## an isolated pair of neutral Mg and I atoms, lowest electronic state found, classical scattering by the repulsive part of the potential, I striking Mg at rest, by laboratory energy
scalar-relativistic r²SCAN results
remark: not checked against measurements
nuclear stopping cross section at 622 eV: 670 eV Å²
nuclear stopping cross section at 1866 eV: 1170 eV Å²
nuclear stopping cross section at 6221 eV: 1970 eV Å²
nuclear stopping cross section at 18664 eV: 2770 eV Å²

## an isolated pair of neutral Pd and La atoms, lowest electronic state found, classical scattering by the repulsive part of the potential, Pd striking La at rest, by laboratory energy
scalar-relativistic r²SCAN results
remark: not checked against measurements
nuclear stopping cross section at 177 eV: 439 eV Å²
nuclear stopping cross section at 530 eV: 892 eV Å²
nuclear stopping cross section at 1766 eV: 1740 eV Å²
nuclear stopping cross section at 5298 eV: 2850 eV Å²

## neutral Ar atom interacting with a neutral Co atom in vacuum, lowest electronic state obtained, classical binary collision, repulsive part of the potential only, cobalt on argon at rest, incident energy in the lab frame
scalar-relativistic r²SCAN results
remark: not checked against measurements
nuclear stopping cross section at 248 eV: 362 eV Å²
nuclear stopping cross section at 743 eV: 641 eV Å²
nuclear stopping cross section at 2475 eV: 1140 eV Å²
nuclear stopping cross section at 7426 eV: 1630 eV Å²

## neutral Sr atom interacting with a neutral Cs atom in vacuum, lowest electronic state obtained, classical binary collision, repulsive part of the potential only, strontium on cesium at rest, incident energy in the lab frame
scalar-relativistic r²SCAN results
remark: not checked against measurements
nuclear stopping cross section at 166 eV: 491 eV Å²
nuclear stopping cross section at 498 eV: 872 eV Å²
nuclear stopping cross section at 1659 eV: 1520 eV Å²
nuclear stopping cross section at 4978 eV: 2410 eV Å²

## an isolated pair of neutral Na and Sb atoms, lowest electronic state found, classical scattering by the repulsive part of the potential, Sb striking Na at rest, by laboratory energy
scalar-relativistic r²SCAN results
remark: not checked against measurements
nuclear stopping cross section at 630 eV: 611 eV Å²
nuclear stopping cross section at 1889 eV: 1110 eV Å²
nuclear stopping cross section at 6296 eV: 1810 eV Å²
nuclear stopping cross section at 18889 eV: 2560 eV Å²

## neutral Te atom interacting with a neutral Pb atom in vacuum, lowest electronic state obtained, classical binary collision, repulsive part of the potential only, lead on tellurium at rest, incident energy in the lab frame
scalar-relativistic r²SCAN results
remark: not checked against measurements
nuclear stopping cross section at 262 eV: 752 eV Å²
nuclear stopping cross section at 787 eV: 1490 eV Å²
nuclear stopping cross section at 2624 eV: 2910 eV Å²
nuclear stopping cross section at 7871 eV: 4850 eV Å²

## neutral Sr atom interacting with a neutral Hf atom in vacuum, lowest electronic state obtained, classical binary collision, repulsive part of the potential only, strontium on hafnium at rest, incident energy in the lab frame
scalar-relativistic r²SCAN results
remark: not checked against measurements
nuclear stopping cross section at 149 eV: 335 eV Å²
nuclear stopping cross section at 447 eV: 638 eV Å²
nuclear stopping cross section at 1491 eV: 1190 eV Å²
nuclear stopping cross section at 4473 eV: 1990 eV Å²

## an isolated pair of neutral Ba and Pt atoms, lowest electronic state found, classical scattering by the repulsive part of the potential, Pt striking Ba at rest, by laboratory energy
scalar-relativistic r²SCAN results
remark: not checked against measurements
nuclear stopping cross section at 242 eV: 657 eV Å²
nuclear stopping cross section at 726 eV: 1340 eV Å²
nuclear stopping cross section at 2421 eV: 2670 eV Å²
nuclear stopping cross section at 7262 eV: 4500 eV Å²

## neutral Br atom interacting with a neutral In atom in vacuum, lowest electronic state obtained, classical binary collision, repulsive part of the potential only, indium on bromine at rest, incident energy in the lab frame
scalar-relativistic r²SCAN results
remark: not checked against measurements
nuclear stopping cross section at 244 eV: 570 eV Å²
nuclear stopping cross section at 731 eV: 1090 eV Å²
nuclear stopping cross section at 2437 eV: 2040 eV Å²
nuclear stopping cross section at 7311 eV: 3190 eV Å²

## neutral H atom interacting with a neutral Ar atom in vacuum, lowest electronic state obtained, classical binary collision, repulsive part of the potential only, argon on hydrogen at rest, incident energy in the lab frame
scalar-relativistic r²SCAN results
remark: not checked against measurements
nuclear stopping cross section at 4063 eV: 155 eV Å²
nuclear stopping cross section at 12189 eV: 191 eV Å²
nuclear stopping cross section at 40631 eV: 176 eV Å²
nuclear stopping cross section at 121893 eV: 137 eV Å²

## neutral B atom interacting with a neutral C atom in vacuum, lowest electronic state obtained, classical binary collision, repulsive part of the potential only, carbon on boron at rest, incident energy in the lab frame
scalar-relativistic r²SCAN results
remark: not checked against measurements
nuclear stopping cross section at 211 eV: 110 eV Å²
nuclear stopping cross section at 633 eV: 142 eV Å²
nuclear stopping cross section at 2111 eV: 164 eV Å²
nuclear stopping cross section at 6333 eV: 148 eV Å²

## an isolated pair of neutral Xe and Tl atoms, lowest electronic state found, classical scattering by the repulsive part of the potential, Xe striking Tl at rest, by laboratory energy
scalar-relativistic r²SCAN results
remark: not checked against measurements
nuclear stopping cross section at 164 eV: 493 eV Å²
nuclear stopping cross section at 493 eV: 953 eV Å²
nuclear stopping cross section at 1642 eV: 1850 eV Å²
nuclear stopping cross section at 4927 eV: 3080 eV Å²